{"compound": "BaPd2Ge", "space_group": "P6_3/mmc, No. 194", "system": "(11-20) slab, 10.9 Å thick layer", "method": "DFT (r2SCAN)", "mean distance to the nearest neighbour [Å]": 2.717, "distance between the film's outermost nuclei [Å]": 9.249, "shortest distance between two atoms [Å]": 2.504}